Calculations on LaNiO6Br in P312, no. 149 with DFT (PBEsol) (remark: not the ground state) yield an elastic tensor component C33 of 183.6 GPa and an elastic tensor component C44 of 55.32 GPa.